{"compound": "AgAlTe2", "space_group": "I-42d", "system": "In substituting for Al, 1 in 10", "method": "optB88-vdW", "calculated largest Eg near the Fermi energy [eV]": 0.969, "calculated energy of the lowest unoccupied state relative to the highest occupied state [eV]": 0.969, "expt.": "undoped AgAlTe2 (I-42d): band gap 2.27 eV"}